First-principles data

gaseous Fe(CO)3(thf)⁻, anion of: tricarbonyl(tetrahydrofuran)iron by ωB97M-V//ωB97X-D3(BJ) (remark: spin-contaminated) → spin multiplicity of the ground state 2